Simulation summary

At the LAK on r2SCAN geometries level, an O atom (bonded to 2 In and 2 Zn; 2.67 Å from the defect) at an O vacancy (charge 0; the missing O was bonded to 2 In and 1 Zn; nearest metals In at 1.9 Å, Zn at 2.3 Å, Zn at 2.6 Å, In at 2.7 Å and Zn at 3.2 Å) in non-crystalline In–Ga–Zn oxide with [In]:[Ga]:[Zn] = 2:1:2 (remark: such values missed their lab check; a learned potential made the glass; it may ionize in a larger cell) shows an electric quadrupole coupling constant C_Q of the O-17 nucleus of 3.16 MHz.
According to transition-state theory on HSE06-D3(BJ)//r2SCAN+rVV10, the ligand transfer F* + Htfac → tfac* + HF (tfac = trifluoroacetylacetonate), which hands tfac to a top Si atom (originally bonded to 3 O and 1 F) on α-cristobalite SiO2(101) with 4.9 F atoms per nm² (surface unit cell of 1.63 nm²) (remark: r2SCAN+rVV10 missed its lab check on barriers; the products lie above the transition state) has a log10 of the pseudo-first-order rate constant in s⁻¹ per free site, from the gas at 1 Torr and 150 °C of -10.7, a log10 of the pseudo-first-order rate constant in s⁻¹ per free site, from the gas at 1 Torr and 250 °C of -8.8, a log10 of the pseudo-first-order rate constant in s⁻¹ per free site, from the gas at 1 Torr and 350 °C of -7.4, a log10 of the rate constant (s⁻¹) from the adsorbed state at 150 °C of -3.4, a log10 of the rate constant (s⁻¹) from the adsorbed state at 250 °C of -0.6 and a log10 of the rate constant (s⁻¹) from the adsorbed state at 350 °C of 1.4.
At the RPBE//rev-vdW-DF2 level, the dissociation of adsorbed SiI2N(C(CH3)(NCH(CH3)2))(CH(CH3)2) into adsorbed iPr-amd and adsorbed SiI2 on Co/Si-terminated CoSi2(110) (iPr-amd: N,N'-diisopropylacetamidinate) (remark: further bonds break past the saddle) shows an ETS − EIS, with the adsorbed reactant as initial state of 0.93 eV.
At the ωB97M-V//r2SCAN+rVV10 level, the reaction O-SiH2(NHtBu)* + H2O → O-SiH2(OH)* + tBuNH2 (co-reactant's ligand exchange; following O-H* + SiH2(NHtBu)2 → O-SiH2(NHtBu)* + tBuNH2; the grafted Si is bonded to two O of the surface) on hydroxylated monoclinic HfO2(-111) surface with terminal and bridging OH densities of 2.3 and 2.3 nm⁻², respectively (surface cell area 1.31 nm²) (remark: not checked against measurements; other bonds change too) shows a reaction energy after desorption of the gaseous product, relative to the separated reactants of -0.25 eV, an energy of reaction from isolated reactants to adsorbed products, before any product desorbs of -1.11 eV and an E_des of the gaseous product of 0.86 eV.
At the DD-r2SCAN level, a Ni_Ti center in tetragonal TiSrO3 (space group I4/mcm, no. 140) (M_tot = 1 μ_B at q = -1, M_tot = 2 μ_B at q = -2) (remark: one charge is never the lowest (negative U); depends on the cell's size; may include a distortion of the host itself; such values missed their lab check) shows a structural relaxation energy of the q = -1 state from the atomic positions of the q = -2 state of 1.05 eV, a Huang-Rhys parameter for charge state -1, from the relaxed geometry of charge state -2 of 25, an energy of the effective phonon mode at charge -1, 1D configuration coordinate for the -1/-2 transition of 35 meV, a structural relaxation energy of the q = -2 state from the atomic positions of the q = -1 state of 1.25 eV, a Huang-Rhys parameter for charge state -2, from the relaxed geometry of charge state -1 of 27 and an energy of the effective phonon mode at charge -2, 1D configuration coordinate for the -1/-2 transition of 40 meV.
At the HSE06 level, the Sn_Zn-Cu_Zn associate in wurtzite ZnO (space group P63mc, no. 186) (charge +2, spin 1/2, about C1 symmetry, nucleus: Cu with 4 O at 1.89 to 2.30 Å, part of the defect and with the most spin) (remark: transition-metal guests' couplings missed their lab check; much of the isotropic part may be the PAW potential's error; the orbital term is left out, and may be large) shows a ⁶³Cu A-tensor eigenvalue with the smallest absolute value of 25.3 MHz, a principal copper-63 hyperfine component of intermediate magnitude of 54.0 MHz, a ⁶³Cu hyperfine A-tensor eigenvalue with the largest absolute value of -820 MHz and a core-shell contribution to the ⁶³Cu isotropic HFCC of -238 MHz.
At the DD-PBE0 on HSE06 geometries level, Ir on Ga's site in beta-Ga2O3 (space group C2/m) (charge +1, spin 1/2, on the Ga site with 6 O at a mean 2.00 Å, about Cs symmetry, nucleus: Ga with 6 O at 1.92 to 2.10 Å, 3.1 Å from the atom with the most spin, mean of 2 alike) shows a ⁶⁹Ga quadrupolar coupling constant CQ of 11.7 MHz and a local spin population from Voronoi analysis of -0.001 electrons.
At the HSE06 level, a Pt_Ga center in monoclinic Al7GaN8 (space group Cm, no. 8) (ordered alloy) (remark: spin-orbit coupling matters here, and is left out; less sure for a partly filled d or f shell; the host's gap may be too narrow) shows a (+1/+2) level relative to the valence band maximum of 0.55 eV, a (+1/+2) level's depth below the conduction band minimum of 4.68 eV, a (0/+1) level relative to the valence band maximum of 1.52 eV, a (0/+1) level's depth below the conduction band minimum of 3.71 eV, a (-1/0) level relative to the valence band maximum of 2.80 eV and a (-1/0) level's depth below the conduction band minimum of 2.43 eV.
At the HISS level, an O dangling bond (backed by two Al) near the interface of amorphous Al2O3 on monolayer MoS2 (1.6 Å into the amorphous Al2O3 from interface 1, total charge 0, reaction: O-H + H′2 → O-H′ + HH′) (remark: one path at one site in one model; an end point may not be fully relaxed; not checked against measurements) shows a back-reaction barrier, Eb,rev of 1.67 eV.
According to harmonic transition-state theory on rev-vdW-DF2, the reaction AlH3(N(CH3)3)* → AlH2(N(CH3)3)* + H* on Rh(111) precovered with 2.5 Me-amd per nm² (1.57 nm² cell, Me-amd: N,N'-dimethylacetamidinate) (remark: this method missed its lab check on clean surfaces' barriers; may be too fast, as any rise to the separated fragments isn't counted) has a log10 of the reactive sticking probability at 300 °C, assuming no blocking by the layer of 0.0.
At the DD-PBE0 on HSE06 geometries level, the H_i-P_Si associate in zircon (ZrSiO4) (charge -1, spin 1/2, about C1 symmetry, nucleus: Zr with 8 O at 2.20 to 2.36 Å, with the most spin) (remark: hardly checked against measurements for such a metal; this charge is never the stable one; the orbital term is left out, and may be large; the isotropic part lacks core polarization) shows an anisotropic component (A∥ − A_iso)/2 of the ⁹¹Zr hyperfine tensor of 27.1 MHz.
According to PBE0-D3(BJ)/SMD//B3LYP-D4 with no outer waters, the aqueous conversion of [Ce(C2H3O2)2(OH)(H2O)3] (distorted dodecahedral, doublet, ligand bound by 4 carboxyl O) to [Ce(C2H3O2)2(OH)(H2O)3] (pentagonal bipyramidal, doublet, ligand bound by 3 carboxyl O) (ligand, in any protonation state: acetate) (remark: not checked against measurements) has a standard free energy change ΔG° at 25 °C of -1.3 kJ/mol.
According to r2SCAN+rVV10//rev-vdW-DF2, the reaction Cu(CH3C(O)CHC(CH2)O)* → Cu* + CH3C(O)CHC(CH2)O* on Al/Cu-terminated θ-CuAl2(101) (remark: this method puts whole depositions too far uphill) has a reaction energy with each species adsorbed separately of -0.47 eV.
According to rev-vdW-DF2//r2SCAN+rVV10, the reaction CuCl2(NH3)2* + 2 H* (on O) → Cu vacancy holding 2 H + CuCl2(NH3)2(g) at a top Cu atom (originally bonded to 3 O) on clean CuO(111) surface (surface unit cell of 1.39 nm²) (remark: not checked against measurements; a state may be metastable; an electron also moves, which the equation doesn't show; another spin state is close in energy; its electronic state is in doubt; r2SCAN+rVV10 distorts this crystal's cell) has a desorption energy of the volatile etch product of 2.38 eV.
According to ωB97M-V//ωB97X-D3(BJ), the gas-phase dissociative ionization e⁻ + Rh(iPr-amd)(C2H4) → Rh(C2H4)⁺ + iPr-amd + 2 e⁻ (iPr-amd: N,N'-diisopropylacetamidinato) (remark: not checked against measurements) has a thermochemical threshold at 0 K of 10.16 eV.
According to r2SCAN, a Ge dangling bond (backed by two Ge and one O) with added SH near the interface of Al2O3 on Ge(001) (0.8 Å into the Ge from interface 1, the upper (001) face of Ge against Al2O3) (remark: one site in one model; shallow levels aren't counted; a lower structure may be missing) has an equilibrium charge state for any Fermi level position in the Ge gap of 0.00 e.